First-principles data

α-quartz SiO2(10-10) with 7.6 vicinal silanols per nm², recoil ejection of OH from the surface, 7.778 eV of recoil energy imparted along the outward normal to the entire OH moiety, attached via 1 O–Si bond with its O lying 0.01 Å beneath the topmost atom, 1.31 nm² simulation cell, 0 K, single run by r2SCAN molecular dynamics -> atomic-sphere magnetic moment of the OH group at t = 5.97 fs 0.00 Bohr magnetons, atomic-sphere magnetic moment of the OH group at t = 13.09 fs 0.00 Bohr magnetons, atomic-sphere magnetic moment of the OH group at t = 21.87 fs 0.41 Bohr magnetons, atomic-sphere magnetic moment of the OH group at t = 33.87 fs 0.62 Bohr magnetons, atomic-sphere magnetic moment of the OH group at t = 48.87 fs 0.67 Bohr magnetons, atomic-sphere magnetic moment of the OH group at t = 66.87 fs 0.72 Bohr magnetons